## RhCo5Ni2 in Pmmn, Co_Ni× center, 32-atom cell
r2SCAN results
mean outward shift of the defect site's first shell of neighbours: 0.002 Å
largest shift of a host atom: 0.017 Å

## BaGa2Ge2(100) surface in I4/mmm, 8.9 Å film
WC results
work function: 3.80 eV

## HfZrS4 in C2/c, S_i× center, 36-atom cell, from the pure elements
PET-OMat-S+D3(BJ) (machine-learned potential) results
formation energy: 1.07 eV

## AlNbCN in P3m1, Va_Al× center, 36-atom cell
r2SCAN+SOC results
density of states within about 0.4 eV of the Fermi level: 0.319 states/eV per atom

## InGaAl2P2SbAs in Cm
r2SCAN results
density: 4.246 g/cm³
mean distance to the nearest neighbour: 2.467 Å
lattice constant a: 15.22 Å
lattice constant b: 4.068 Å
lattice constant c: 7.085 Å
β of the conventional cell: 117.6 °

## TiNbAl6(010) surface in C2/m, 7.6 Å film
r2SCAN results
mean distance to the nearest neighbour: 2.680 Å
distance between the film's outermost nuclei: 5.785 Å
shortest distance between two atoms: 2.657 Å

## WSi, (101)-cut slab, about 11 Å thick, with Ge for the outermost Si
HSE06 results
calculated band gap: 0.00 eV

## Ga4NP3(11-20) surface in P3m1, 7.4 Å film
PBEsol results
ionization energy: 5.45 eV

## RuAsSe in P21/c, (010) surface, 9.1 Å film
HSE06 results
ionization energy: 4.71 eV

## MoMnFeGa in F-43m, (110) surface, 6.1 Å film
r2SCAN results
remark: doubtful
density of states within about 0.2 eV of the Fermi level: 0.611 states/eV per atom
spin polarisation near the Fermi level: -3.77 %
largest spin moment on one atom: 4.071 μB

## LiLuTe2(11-20) surface in P-3m1, 8.4 Å film
HSE06 results
mean distance to the nearest neighbour: 2.847 Å
distance between the film's outermost nuclei: 6.844 Å
shortest distance between two atoms: 2.770 Å

## CuAu-I-type PtMn, Ag_Mn center, 1 in 16
r2SCAN results
density of states within about 0.4 eV of the Fermi level: 0.347 states/eV per atom
spin polarisation near the Fermi level: -0.41 %
net spin moment of the cell: 4.324 μB
largest spin moment on one atom: 4.162 μB